First-principles data

amorphous Si<sub>3</sub>N<sub>4</sub>, surface groups: 4.3 NH<sub>2</sub>/nm² + 4.3 NH/nm², reaction [C5H7O2]* + Mo(PhEt)2 → [C5H7O2]Mo(PhEt)* + PhEt (Mo(PhEt)2 = bis(ethylbenzene)molybdenum) at a full inhibitor layer of acetylacetone (enol) (bound by Hacac + NH2* → C5H7O2* + NH3; 3.4 per nm²), 1.16 nm² slab cell, gas phase at 10 Pa / transition-state theory on r2SCAN+rVV10 (remark: not checked against measurements; from a constrained structure, not a true saddle; its edge-sharing tetrahedra may be unusually reactive; one patch of a glass that a learned potential made; the products lie above the transition state; the slab has a lower form; with estimated vibrations) / Arrhenius parameter E<sub>a</sub> for the rate constant from the adsorbed state at 250 °C: 1.88 eV / lg(A/s⁻¹) for the forward reaction of the adsorbed reactant, T = 250 °C: 11.6 / log10 of the first-order rate constant for reaction of the adsorbed species, in s⁻¹, at 250 °C: -6.5 / log10 of the reaction probability per impingement at T = 250 °C: -17.9
reaction ZrF<sub>3</sub>Cl(g) + e⁻ → ZrF<sub>3</sub>⁻(g) + Cl(g) / B2GP-PLYP-D3(BJ)//ωB97X-D3(BJ) (remark: not checked against measurements) / thermochemical onset at 0 K: 4.08 eV
C at the Σ9 (221)[1-10] symmetric tilt grain boundary in fcc Ir, interstitial, 2.25 solute atoms per nm² / r2SCAN + Landauer transport (remark: this method missed its lab check on pure metals' clean boundaries; may not be converged) / solute contribution to the specific grain boundary resistance: 0.069 fΩ m² / RA product: 0.704 fΩ m² / average reflection probability R: 58.0 % / Landauer conductance per unit cross-sectional area: 0.8239 ×10¹⁵ S/m²
one Ne atom on free-standing graphene with a divacancy whose 4 rim atoms are replaced by O, TS geometry for crossing the membrane / r2SCAN+rVV10 / maximum atomic displacement in the sheet: 0.61 Å / sheet distortion energy ΔE<sub>dist</sub>: 1.01 eV / net spin magnetisation: 0.00 μ_B